Calculated properties

[RPBE ΔSCF on r²SCAN+rVV10 geometries] bare θ-TaN(0001), ending in Ta, Hf atom (in Cl2Hf; bonded to 2 Cl, and to 3 Ta of the surface) of reacted HfCl4 (split into Cl2Hf (on Ta) and 2 × Cl (on Ta)), adsorbed at an areal density of 1.12/nm² (remark: not checked against measurements; the surface is metastable, as it has a lower form; other products may be lower; less sure for a transition metal in a compound): work-function-corrected Hf 4f7/2 binding energy shift vs. Hf with 4 bonded Cl neighbours in HfCl₄ vapour (Φ of the adsorbate-free surface added) = -4.22 eV
[PBEsol ΔSCF on r²SCAN+rVV10 geometries] amorphous HfO2 with 6.7 F per nm², surface Hf atom (bonded to 6 O, and to F of the adsorbate; 4.0 Å below the adsorbate-free surface's top heavy atom) beside reacted ClF3 (split into ClF2 (on Hf) and F (on Hf)), coverage 0.84 per nm² (remark: its lab check passed, but had no case like this; one small patch, and a learned potential made the glass; the surface is metastable, as it has a lower form; other products may be lower; less sure for a transition metal in a compound): E_B(Hf 4f7/2) − E_B(substrate Hf 4f7/2) = 0.00 eV
[HSE06 ΔSCF on r²SCAN+rVV10 geometries] clean AlN(101̄0), Hf atom (in C9H17HfN2; bonded to 2 N and 5 C, and to 2 N of the surface) of reacted HfCp(NMe2)3 (split into C9H17HfN2 (on Al and N) and C2H6N (on Al)), adsorbed at an areal density of 0.59/nm² (remark: not checked against measurements; other products may be lower; less sure, as electrons probably drifted into a level that the hole pulls down; less sure for a transition metal in a compound): shift in Hf 4f7/2 binding energy from that of Hf bound to 3 N and 5 C in tris(dimethylamido)cyclopentadienylhafnium vapour = 1.20 eV
[PBEsol ΔSCF on r²SCAN+rVV10 geometries] GaN(10-10), with one F on each top Ga and one H on each top N, Hf atom (in C8H25HfN4; bonded to 4 N, and to 2 F of the surface) of reacted Hf(NMe2)4 (turned into C8H25HfN4 (with H from the slab, on F)), adsorbed at an areal density of 1.01/nm² (remark: not checked against measurements; other products may be lower; less sure for a transition metal in a compound): ΔE_b(Hf 4f7/2) with respect to Hf with 4 N nearest neighbors in gaseous Hf[N(CH3)2]4 = 1.54 eV
[PBEsol ΔSCF on r²SCAN+rVV10 geometries] hydroxylated anatase TiO₂(001) at a terminal OH coverage of 4.7 nm⁻², Hf atom (bonded to 4 F, and to 3 O of the surface) of intact adsorbed HfF4, adsorbed at an areal density of 0.78/nm² (remark: not checked against measurements; the real surface's full reconstruction is left out; less sure for a transition metal in a compound): ΔE_B(Hf 4f7/2) relative to Hf bound to 4 F in HfF₄(g) = -2.52 eV